Relaxed structures from a DFT study of Zn on Hf's site near the interface of amorphous HfO2 on amorphous InGaZnO4

They can include metastable forms and reference structures, such as a clean host or a free molecule. Learned potentials proposed many of the starting structures, and made any amorphous part.

A periodic cell (Ga20Hf39In20O160Zn21, charge +2), relaxed in r2SCAN:
260
Lattice="11 0 0 0 11 0 0 0 26.3517" pbc="T T T"
O 7.976 1.064 0.088
O 6.025 8.457 0.234
In 1.654 9.372 0.179
O 4.365 5.824 0.489
O 3.469 8.482 0.472
O 5.468 0.317 0.62
Ga 0.932 4.249 0.679
O 10.406 5.528 0.839
In 9.66 2.074 0.997
Zn 5.219 2.332 1.096
O 0.22 7.938 1.082
O 7.751 9.765 1.56
O 7.214 5.45 1.746
Zn 6.999 7.513 1.729
In 4.816 9.552 1.8
In 1.937 1.025 1.926
In 9.769 9.5 1.937
O 0.768 10.278 1.875
O 0.764 2.793 1.977
O 1.873 5.306 1.952
Zn 7.303 0.625 2.062
O 3.681 2.167 2.248
Ga 9.051 5.49 2.233
In 3.689 6.566 2.301
O 8.841 7.439 2.328
O 6.666 2.454 2.411
Ga 0.71 6.737 2.421
O 9.298 0.819 2.696
O 9.266 3.648 2.668
O 5.363 7.777 2.84
O 3.243 10.457 2.827
Zn 2.979 3.768 2.971
Zn 6.297 4.245 3.049
O 2.056 7.822 3.028
O 5.876 10.844 3.338
O 4.544 4.864 3.499
O 10.52 5.925 3.612
Ga 1.645 9.596 3.582
Zn 4.283 0.93 3.745
In 0.137 3.839 3.803
Zn 8.202 2.449 3.914
O 10.426 9.256 3.972
O 1.267 0.618 4.1
In 9.172 7.577 4.546
In 10.238 0.365 4.629
O 2.007 4.022 4.621
O 7.678 6 4.562
In 5.81 7.235 4.828
Ga 6.869 10.398 4.81
O 3.679 6.814 4.942
O 6.796 3.307 5.048
O 7.349 8.677 4.95
O 8.195 0.695 5.222
O 10.221 2.634 5.206
O 3.765 1.751 5.395
O 2.108 9.422 5.415
In 3.674 4.812 5.598
Ga 7.284 4.835 5.937
In 2.053 0.626 6.1
Zn 5.449 2.176 6.084
Ga 3.019 8.004 6.136
O 5.984 0.092 6.288
O 5.653 5.623 6.349
O 9.949 7.511 6.492
O 0.004 10.739 6.512
O 4.799 8.459 6.689
Zn 0.413 8.799 6.798
Ga 10.659 3.061 6.957
Ga 7.761 0.975 7.087
O 0.099 4.773 7.444
O 8.361 4.899 7.425
O 1.852 7.442 7.42
Ga 4.905 10.141 7.451
O 1.024 1.927 7.612
O 3.297 4.494 7.608
Ga 9.788 6.101 7.613
O 6.491 2.243 7.705
O 3.163 10.701 7.694
O 9.214 2.167 7.766
Zn 5.564 6.97 7.769
Zn 1.76 5.618 8.123
O 8.488 10.585 8.05
In 10.419 0.401 8.457
O 7.218 7.274 8.698
O 0.608 9.546 8.842
In 7.824 3.456 8.938
O 5.774 10.413 9.021
Zn 2.05 2.275 9.169
Ga 4.223 4.522 9.29
O 4.527 6.429 9.286
O 10.28 6.692 9.344
In 7.58 9.199 9.261
Ga 2.396 9.991 9.255
Zn 5.522 1.382 9.439
O 3.959 2.663 9.554
O 6.119 4.468 10.031
O 3.67 8.896 9.982
O 2.405 5.404 10.125
Ga 10.909 8.353 10.085
O 2.177 0.462 10.286
O 7.195 1.95 10.287
O 10.1 0.948 10.423
O 9.048 3.975 10.583
In 6.353 6.594 10.563
Ga 3.165 7.146 10.552
O 9.286 9.059 10.616
Ga 9.651 5.7 10.783
O 1.365 2.744 10.957
O 1.412 7.93 11.077
O 6.506 8.787 11.099
Ga 4.926 9.839 11.099
O 5.091 0.66 11.308
In 8.319 0.634 11.374
Zn 0.665 0.629 11.556
In 3.417 1.822 11.575
Ga 1.723 4.402 11.64
O 8.201 6.435 11.624
Zn 6.755 3.323 11.707
O 0.014 5.213 11.914
O 4.565 6.754 11.894
O 3.529 3.911 12.116
In 9.864 3.23 12.433
In 8.587 8.45 12.557
O 0.307 9.987 12.584
O 4.21 9.409 12.766
O 7.94 2.17 12.901
Ga 4.48 5.22 12.875
Ga 1.07 8.359 12.956
O 8.142 10.515 13.072
O 10.804 1.583 13.211
O 6.202 4.52 13.159
O 10.407 7.501 13.344
O 2.693 1.026 13.352
O 2.021 6.723 13.442
Zn 5.505 8.225 13.431
O 1.23 3.946 13.585
Zn 7.766 5.798 13.682
O 7.207 7.62 13.825
O 9.39 4.612 13.979
Zn 10.262 10.748 13.953
Hf 0.233 5.74 14.102
Zn 3.315 10.329 14.162
Hf 1.457 2.148 14.445
Hf 7.469 1.004 14.65
O 4.254 5.52 14.704
O 1.86 8.882 14.748
O 5.691 2.281 15.084
Hf 2.995 7.135 15.24
O 4.702 8.239 15.28
Hf 5.675 4.256 15.38
O 9.015 10.932 15.444
O 0.699 0.347 15.554
O 8.473 2.396 15.745
O 7.327 5.258 15.687
O 1.649 5.666 15.821
O 6.123 10.891 15.753
O 2.914 2.633 15.851
O 0.14 2.834 15.912
O 10.201 6.059 15.888
O 3.423 10.734 16.085
Hf 9.181 4.32 16.168
Hf 4.539 1.306 16.532
Hf 10.054 1.217 16.62
Hf 5.791 9.102 16.724
Hf 1.296 9.741 16.671
O 7.5 8.186 16.825
O 2.399 7.861 17.121
O 10.801 8.306 17.096
O 5.389 4.28 17.331
Hf 1.761 3.374 17.446
Hf 0.589 6.438 17.411
O 10.862 4.351 17.629
O 8.286 4.655 17.944
O 5.063 7.43 17.857
O 10.394 10.629 17.881
Hf 9.002 8.849 18.032
O 5.837 1.494 18.112
Hf 6.682 6.109 18.082
O 9.303 2.03 18.345
O 3.467 2.302 18.293
O 2.216 10.239 18.344
O 1.015 1.927 18.538
O 2.086 5.17 18.538
O 5.06 9.93 18.553
O 7.902 10.451 18.609
Hf 3.489 8.507 18.908
O 8.054 7.256 19.079
Hf 5.215 3.258 19.171
Hf 9.774 3.864 19.277
O 10.567 6.126 19.266
Hf 2.514 0.86 19.632
Hf 9.522 0.474 19.663
O 5.79 5.323 19.66
O 1.625 7.782 19.66
Hf 6.211 0.26 19.784
O 9.92 8.828 19.947
O 6.771 2.575 20.302
Hf 1.335 5.747 20.351
O 4.489 1.258 20.47
O 8.598 4.908 20.504
O 0.376 0.185 20.594
O 4.197 7.537 20.557
O 2.931 9.947 20.635
O 4.035 3.869 20.739
O 0.405 3.998 20.67
Hf 9.223 6.863 20.733
O 9.53 2.307 20.834
O 7.985 0.125 20.982
Hf 0.763 9.117 20.969
O 2.205 1.974 21.336
Hf 4.631 5.688 21.522
O 5.806 9.925 21.53
O 0.086 7.026 21.719
Hf 0.31 2.195 21.847
Hf 7.735 3.58 21.783
O 7.839 7.76 21.904
O 2.501 5.951 21.964
Hf 4.123 8.954 22.106
Hf 4.025 2.451 22.297
O 6.429 5.118 22.259
Hf 7.739 9.736 22.453
O 1.992 8.672 22.555
O 9.852 9.535 22.561
O 8.806 5.321 22.926
O 6.057 2.806 22.985
O 5.022 7.264 22.961
O 5.882 1.328 23.105
O 3.986 4.287 23.254
O 0.45 0.731 23.398
O 8.621 2.679 23.417
Hf 1.474 6.944 23.427
O 0.347 3.307 23.501
Hf 7.211 6.591 23.519
O 3.047 1.715 23.911
O 8.216 10.946 24.138
O 6.992 8.646 24.183
O 4.084 9.379 24.153
Hf 10.281 10.332 24.341
Hf 9.671 4.272 24.402
O 0.059 5.94 24.542
O 2.971 6.506 24.706
Zn 3.804 0.169 24.789
Hf 7.173 2.021 24.811
O 0.555 8.603 24.823
O 5.821 5.91 24.897
Hf 1.189 1.899 24.951
Hf 3.993 4.572 25.24
Hf 4.623 7.652 25.201
O 8.444 6.355 25.261
O 5.697 0.281 25.506
O 5.474 3.134 25.729
O 8.14 3.645 25.66
Hf 10.16 7.183 25.846
O 10.784 0.648 25.891
O 10.758 3.21 25.943
O 2.303 3.624 25.885
O 9.283 9.121 25.855
Hf 7.378 9.882 25.866
O 2.369 0.423 26.161
Zn 6.904 5.025 26.261

A periodic cell (Ga20Hf39In20O160Zn21), relaxed in r2SCAN:
260
Lattice="11 0 0 0 11 0 0 0 26.3517" pbc="T T T"
O 7.948 1.043 0.025
O 6.066 8.418 0.137
In 1.737 9.383 0.185
O 4.413 5.772 0.492
O 5.432 0.095 0.65
O 3.46 8.344 0.632
Ga 0.966 4.272 0.661
In 9.545 2.18 0.885
O 10.442 5.574 0.885
Zn 5.206 2.032 0.959
O 0.266 7.966 1.085
Zn 7.045 7.599 1.645
O 7.7 9.762 1.55
O 7.23 5.493 1.698
In 1.928 1.04 1.936
O 1.91 5.351 1.911
In 4.831 9.589 1.874
In 9.744 9.572 1.856
O 0.772 10.294 1.863
Zn 7.213 0.581 2.027
O 0.822 2.852 1.987
O 3.703 2.163 2.229
Ga 9.046 5.516 2.246
In 3.667 6.642 2.244
O 6.647 2.459 2.313
O 8.866 7.463 2.32
Ga 0.69 6.732 2.407
O 9.262 3.672 2.641
O 9.252 0.9 2.66
Zn 6.187 4.241 2.793
O 5.394 7.779 2.811
Zn 2.986 3.797 2.893
O 3.21 10.449 2.896
O 2.004 7.803 3.117
O 4.548 4.908 3.466
O 5.878 10.876 3.464
O 10.521 5.927 3.632
Ga 1.599 9.594 3.586
Zn 4.268 0.954 3.747
Zn 8.122 2.447 3.785
In 0.135 3.837 3.787
O 10.397 9.308 3.937
O 1.238 0.645 4.11
O 7.718 5.989 4.543
In 9.185 7.606 4.521
In 10.207 0.411 4.598
O 2.03 4.037 4.576
In 5.839 7.182 4.769
Ga 6.877 10.377 4.884
O 3.714 6.831 4.964
O 7.343 8.648 5.004
O 6.823 3.233 5.065
O 10.242 2.653 5.216
O 8.204 0.668 5.267
O 3.757 1.749 5.424
O 2.065 9.425 5.446
In 3.686 4.809 5.558
Ga 7.303 4.794 5.88
In 2.032 0.634 6.096
Zn 5.457 2.163 6.08
Ga 3.024 8.017 6.138
O 5.676 5.593 6.323
O 6.001 0.087 6.37
O 9.953 7.526 6.485
O 10.976 10.761 6.511
O 4.779 8.475 6.738
Zn 0.415 8.819 6.772
Ga 10.653 3.072 6.958
Ga 7.753 0.994 7.103
O 8.352 4.907 7.405
O 1.852 7.452 7.426
O 0.092 4.783 7.456
Ga 4.885 10.147 7.497
O 1.013 1.938 7.627
O 3.303 4.508 7.586
Ga 9.777 6.11 7.597
O 6.469 2.255 7.734
Zn 5.568 6.95 7.733
O 3.146 10.727 7.716
O 9.206 2.186 7.781
Zn 1.764 5.625 8.09
O 8.46 10.617 8.112
In 10.41 0.409 8.452
O 7.2 7.276 8.705
In 7.807 3.478 8.931
O 0.592 9.548 8.85
O 5.735 10.414 9.087
Zn 2.026 2.283 9.186
Ga 4.205 4.536 9.272
O 4.516 6.444 9.271
O 10.248 6.693 9.345
In 7.558 9.198 9.276
Ga 2.373 10.003 9.261
Zn 5.505 1.405 9.457
O 3.933 2.683 9.575
O 6.098 4.478 10.029
O 3.635 8.904 10.005
O 2.401 5.4 10.123
Ga 10.891 8.348 10.083
O 2.157 0.47 10.303
O 7.182 1.97 10.294
O 10.103 0.942 10.424
Ga 3.146 7.145 10.545
O 9.022 3.979 10.597
In 6.324 6.596 10.564
O 9.267 9.045 10.622
Ga 9.626 5.705 10.79
O 1.335 2.761 10.968
O 1.382 7.904 11.087
O 6.481 8.773 11.114
Ga 4.915 9.856 11.096
O 5.064 0.684 11.336
In 8.318 0.653 11.365
Zn 0.65 0.603 11.578
In 3.385 1.841 11.594
Ga 1.696 4.419 11.647
O 8.172 6.433 11.637
Zn 6.75 3.339 11.711
O 10.993 5.224 11.92
O 4.537 6.75 11.895
O 3.474 3.917 12.175
In 9.861 3.233 12.446
In 8.553 8.444 12.558
O 0.269 9.95 12.583
O 4.202 9.418 12.771
O 7.912 2.169 12.903
Ga 4.453 5.228 12.895
Ga 1.032 8.319 12.968
O 8.081 10.507 13.034
O 10.744 1.548 13.206
O 6.177 4.529 13.159
O 2.609 1.011 13.333
O 10.366 7.48 13.374
O 1.994 6.68 13.452
Zn 5.483 8.235 13.455
O 1.139 3.905 13.609
Zn 7.75 5.795 13.719
O 7.186 7.625 13.856
O 9.367 4.597 13.993
Zn 10.218 10.712 13.95
Hf 0.202 5.72 14.138
Zn 3.241 10.308 14.137
Hf 1.388 2.107 14.474
Hf 7.394 0.983 14.624
O 4.241 5.513 14.725
O 1.819 8.841 14.746
O 5.612 2.261 15.067
Hf 2.964 7.126 15.268
O 4.685 8.209 15.308
Hf 5.661 4.239 15.394
O 8.924 10.882 15.406
O 0.622 0.308 15.524
O 8.388 2.358 15.743
O 7.33 5.213 15.69
O 6.044 10.837 15.7
O 1.626 5.654 15.84
O 2.844 2.597 15.858
O 0.049 2.785 15.943
O 10.179 6.01 15.925
O 3.284 10.731 16.042
Hf 9.175 4.262 16.201
Hf 4.474 1.247 16.506
Hf 9.962 1.145 16.595
Hf 5.823 9.038 16.738
Hf 1.28 9.739 16.71
O 7.493 8.018 16.927
O 2.392 7.856 17.145
O 10.786 8.254 17.131
O 5.355 4.324 17.329
Hf 1.741 3.344 17.49
Hf 0.579 6.404 17.461
O 10.863 4.329 17.667
O 10.452 10.596 17.835
O 5.079 7.447 17.927
O 5.852 1.54 17.985
O 8.289 4.61 17.969
Hf 6.755 6.125 18.118
Hf 9.023 8.749 18.125
O 9.303 1.953 18.339
O 3.469 2.274 18.275
O 5.021 10.005 18.404
O 2.218 10.242 18.366
O 7.919 10.403 18.506
O 2.095 5.142 18.555
O 1.019 1.965 18.659
Hf 3.506 8.515 18.971
Hf 5.198 3.271 19.127
O 8.12 7.175 19.198
Hf 9.806 3.754 19.315
O 10.573 6.125 19.332
Hf 6.288 0.34 19.611
Hf 9.623 0.376 19.677
Hf 2.558 0.831 19.69
O 5.83 5.304 19.683
O 1.632 7.776 19.68
O 9.944 8.988 19.962
O 6.812 2.513 20.127
O 4.553 1.239 20.422
Hf 1.379 5.753 20.386
O 8.614 4.751 20.55
O 0.482 0.162 20.613
O 4.174 7.506 20.609
O 4.091 3.864 20.749
O 0.414 4.008 20.7
O 2.978 9.933 20.663
O 9.63 2.18 20.812
O 7.997 0.109 20.915
Hf 9.247 6.648 20.926
Hf 0.768 9.111 21.038
O 5.801 9.687 20.999
O 2.275 1.964 21.369
Hf 4.687 5.69 21.553
O 0.149 7.013 21.75
Hf 7.553 3.466 21.75
Hf 0.377 2.195 21.866
O 7.875 7.787 21.854
O 2.536 5.894 22.009
Hf 4.146 8.973 22.23
Hf 4.122 2.453 22.329
O 6.518 5.138 22.279
O 5.762 10.367 22.343
Hf 7.925 9.739 22.436
O 2.075 8.638 22.585
O 10.04 9.511 22.558
O 6.121 2.397 22.837
O 8.983 5.606 22.88
O 5.094 7.303 22.996
O 8.644 2.865 23.336
O 4.138 4.272 23.251
O 0.552 0.755 23.41
O 0.411 3.342 23.496
Hf 1.525 6.921 23.477
Hf 7.279 6.671 23.556
O 8.476 0.015 24.024
O 3.216 1.685 23.965
O 7.239 8.679 24.139
O 4.01 9.295 24.343
Hf 9.732 4.337 24.367
Hf 10.361 10.37 24.395
O 6.062 0.34 24.638
O 0.113 5.967 24.61
Hf 7.166 2.025 24.662
O 2.999 6.401 24.722
O 5.884 5.892 24.895
O 0.616 8.587 24.855
Hf 1.315 1.899 24.959
Zn 4.166 0.191 25.069
Hf 4.081 4.518 25.258
O 8.497 6.303 25.282
Hf 4.61 7.581 25.297
O 5.562 3.099 25.7
O 8.292 3.596 25.705
Hf 7.234 10.051 25.788
O 10.871 0.703 25.902
O 10.834 3.257 25.906
O 2.381 3.603 25.909
Hf 10.177 7.25 25.874
O 9.305 9.2 25.9
O 2.453 0.42 26.19
Zn 7.021 4.987 26.215

A periodic cell (Ga20Hf39In20O160Zn21, charge +1, net moment 1 μB), relaxed in r2SCAN:
260
Lattice="11 0 0 0 11 0 0 0 26.3517" pbc="T T T"
O 7.972 1.067 0.044
O 6.05 8.444 0.174
In 1.711 9.377 0.181
O 4.393 5.806 0.486
O 5.47 0.179 0.599
O 3.453 8.37 0.62
Ga 0.96 4.28 0.66
In 9.618 2.15 0.928
O 10.44 5.579 0.884
Zn 5.227 2.13 0.995
O 0.251 7.971 1.085
O 7.71 9.781 1.554
O 7.224 5.474 1.73
Zn 7.023 7.559 1.677
In 4.845 9.59 1.825
In 1.927 1.043 1.931
O 1.902 5.337 1.925
In 9.75 9.561 1.891
O 0.771 10.296 1.862
Zn 7.266 0.619 2.034
O 0.779 2.829 1.961
O 3.698 2.169 2.218
Ga 9.049 5.513 2.246
O 6.66 2.46 2.345
In 3.669 6.637 2.269
O 8.856 7.466 2.313
Ga 0.687 6.732 2.406
O 9.264 3.665 2.648
O 9.281 0.868 2.665
O 5.386 7.793 2.82
O 3.229 10.456 2.849
Zn 3.002 3.796 2.909
Zn 6.239 4.237 2.929
O 2.005 7.808 3.098
O 5.875 10.875 3.398
O 4.546 4.906 3.475
O 10.513 5.929 3.627
Ga 1.621 9.601 3.577
Zn 4.266 0.949 3.738
Zn 8.163 2.451 3.84
In 0.141 3.841 3.786
O 10.401 9.299 3.95
O 1.253 0.641 4.1
In 9.179 7.607 4.531
In 10.221 0.398 4.61
O 2.028 4.028 4.577
O 7.7 6.013 4.552
In 5.826 7.224 4.795
Ga 6.872 10.401 4.842
O 3.699 6.839 4.946
O 6.795 3.292 5.03
O 7.347 8.678 4.976
O 8.194 0.703 5.235
O 10.234 2.651 5.206
O 3.759 1.752 5.404
O 2.086 9.438 5.427
In 3.677 4.825 5.566
Ga 7.29 4.827 5.9
In 2.04 0.638 6.097
Zn 5.45 2.184 6.072
Ga 3.02 8.023 6.131
O 5.992 0.1 6.327
O 5.662 5.619 6.331
O 9.947 7.527 6.489
O 10.986 10.757 6.508
O 4.787 8.478 6.712
Zn 0.412 8.816 6.783
Ga 10.651 3.073 6.954
Ga 7.75 0.993 7.091
O 0.091 4.785 7.446
O 8.351 4.909 7.409
O 1.85 7.455 7.415
Ga 4.893 10.155 7.471
O 1.013 1.939 7.619
O 3.297 4.512 7.588
Ga 9.777 6.112 7.603
O 6.474 2.263 7.71
Zn 5.558 6.967 7.75
O 3.151 10.723 7.707
O 9.204 2.184 7.771
Zn 1.758 5.629 8.099
O 8.465 10.607 8.076
In 10.407 0.409 8.45
O 7.199 7.281 8.705
O 0.595 9.549 8.847
In 7.806 3.476 8.931
O 5.746 10.424 9.055
Zn 2.021 2.285 9.184
Ga 4.202 4.537 9.276
O 4.51 6.446 9.277
O 10.253 6.692 9.346
In 7.56 9.206 9.269
Ga 2.379 10.006 9.258
Zn 5.498 1.402 9.45
O 3.932 2.682 9.568
O 6.097 4.481 10.029
O 3.639 8.907 10.004
O 2.394 5.403 10.123
Ga 10.892 8.352 10.084
O 2.152 0.472 10.296
O 7.174 1.968 10.285
O 10.092 0.943 10.42
O 9.016 3.982 10.598
In 6.326 6.602 10.565
Ga 3.144 7.149 10.551
O 9.267 9.05 10.617
Ga 9.624 5.707 10.791
O 1.334 2.759 10.968
O 1.384 7.91 11.088
O 6.482 8.784 11.108
Ga 4.909 9.852 11.106
O 5.058 0.678 11.324
In 8.307 0.656 11.365
Zn 0.643 0.608 11.571
In 3.383 1.84 11.59
Ga 1.694 4.418 11.647
O 8.172 6.438 11.638
Zn 6.748 3.348 11.706
O 10.989 5.222 11.924
O 4.538 6.755 11.898
O 3.478 3.919 12.164
In 9.853 3.236 12.448
In 8.554 8.45 12.555
O 0.273 9.958 12.585
O 4.2 9.416 12.78
O 7.906 2.174 12.9
Ga 4.453 5.229 12.892
Ga 1.032 8.326 12.97
O 8.087 10.514 13.04
O 10.745 1.555 13.208
O 6.18 4.535 13.165
O 2.619 1.018 13.34
O 10.366 7.485 13.373
O 1.993 6.689 13.456
Zn 5.484 8.234 13.459
O 1.147 3.912 13.611
Zn 7.754 5.805 13.719
O 7.19 7.633 13.857
Zn 10.215 10.717 13.948
O 9.365 4.601 14
Hf 0.202 5.725 14.136
Zn 3.24 10.313 14.143
Hf 1.387 2.112 14.469
Hf 7.398 0.989 14.627
O 4.24 5.515 14.724
O 1.82 8.847 14.754
O 5.617 2.269 15.066
Hf 2.965 7.128 15.268
O 4.688 8.212 15.315
Hf 5.665 4.248 15.387
O 8.928 10.887 15.412
O 0.626 0.312 15.533
O 8.394 2.364 15.746
O 7.33 5.228 15.704
O 6.049 10.847 15.711
O 1.627 5.656 15.843
O 2.843 2.598 15.862
O 10.18 6.014 15.929
O 0.057 2.789 15.95
O 3.297 10.732 16.054
Hf 9.173 4.269 16.202
Hf 4.472 1.262 16.498
Hf 9.967 1.148 16.599
Hf 5.823 9.047 16.737
Hf 1.281 9.738 16.708
O 7.491 8.024 16.927
O 2.393 7.854 17.148
O 10.788 8.255 17.136
O 5.356 4.335 17.328
Hf 1.734 3.341 17.488
Hf 0.579 6.404 17.456
O 10.857 4.33 17.675
O 10.443 10.595 17.845
O 5.077 7.45 17.925
O 5.852 1.55 17.988
O 8.285 4.609 17.98
Hf 6.749 6.128 18.107
Hf 9.023 8.751 18.122
O 9.298 1.952 18.348
O 3.469 2.281 18.281
O 5.036 9.996 18.437
O 2.217 10.234 18.372
O 7.914 10.4 18.52
O 2.091 5.139 18.561
O 1.021 1.956 18.657
Hf 3.512 8.512 18.963
Hf 5.194 3.284 19.119
O 8.115 7.175 19.196
Hf 9.789 3.758 19.316
O 10.568 6.126 19.339
Hf 6.284 0.348 19.6
Hf 9.613 0.376 19.683
Hf 2.559 0.832 19.683
O 5.822 5.313 19.686
O 1.637 7.772 19.681
O 9.939 8.975 19.972
O 6.797 2.519 20.14
O 4.554 1.231 20.429
Hf 1.368 5.744 20.381
O 0.474 0.159 20.618
O 8.609 4.749 20.575
O 4.187 7.518 20.613
O 0.409 4.003 20.701
O 2.982 9.93 20.664
O 9.619 2.183 20.818
O 4.098 3.859 20.758
O 7.981 0.128 20.922
Hf 9.234 6.66 20.92
Hf 0.777 9.104 21.007
O 5.838 9.716 21.107
O 2.276 1.962 21.366
Hf 4.689 5.691 21.55
Hf 7.55 3.447 21.757
O 0.138 7.029 21.752
Hf 0.375 2.196 21.852
O 7.842 7.78 21.858
O 2.534 5.902 22.004
Hf 4.12 8.966 22.232
Hf 4.128 2.445 22.319
O 6.509 5.113 22.297
Hf 7.854 9.736 22.418
O 5.686 10.415 22.423
O 2.053 8.649 22.582
O 9.942 9.541 22.573
O 6.132 2.34 22.895
O 8.977 5.621 22.893
O 5.083 7.3 23.003
O 8.66 2.853 23.342
O 4.136 4.261 23.256
O 0.512 0.757 23.41
O 0.406 3.345 23.489
Hf 1.514 6.928 23.463
Hf 7.265 6.667 23.561
O 3.175 1.69 23.942
O 8.351 0.04 24.054
O 7.201 8.678 24.162
O 3.965 9.287 24.342
Hf 9.729 4.356 24.356
Hf 10.309 10.386 24.378
O 0.111 5.977 24.613
Hf 7.227 2.068 24.704
O 2.989 6.41 24.715
O 0.579 8.619 24.842
O 5.937 0.339 24.855
Hf 1.269 1.923 24.949
O 5.872 5.903 24.908
Zn 3.985 0.172 24.968
Hf 4.067 4.526 25.254
O 8.482 6.326 25.297
Hf 4.596 7.578 25.304
O 5.561 3.126 25.711
O 8.251 3.634 25.663
Hf 7.297 10.005 25.828
O 10.828 0.727 25.893
O 10.808 3.28 25.901
O 2.366 3.608 25.902
Hf 10.168 7.252 25.872
O 9.293 9.21 25.897
O 2.405 0.424 26.178
Zn 6.984 5.002 26.247
